DFT results

| compound | space group | case | theory | result |
|---|---|---|---|---|
| Al$_{14}$Ca$_{11}$O$_{32}$ | C2, No. 5 | $\mathrm{Ni_{Al}}$ defect | the study of a defect (r2SCAN, against HSE06's band edges) | formation energy of the defect with the Fermi level at mid-gap, under growth conditions that favour it 1.21 eV |
| Ag2MgGeO4 | I-4 | - | an optimally tuned hybrid (PBE-based) | optimally tuned α$_{SR}$ 41.3 %; spatial spread of the Wannier orbital on which the hybrid functional is tuned 0.76 Å² |